Computed values

Ba2BiSb3 (C2/m) by PBEsol (remark: doubtful) → enthalpy of mixing ΔH_mix from the Fd-3m end members BaBi2 and BaSb2 -0.074 meV per atom